Computed values

When GeSi2N4 (Pm) (+2.4% biaxial strain in the (100) plane) is calculated with GGA-PBE, the atomic volume is 11.6 Å3/atom.
When KVSe2 (R3m) is calculated with vdW-DF2, the magnetic moment is 0.50 μB per atom.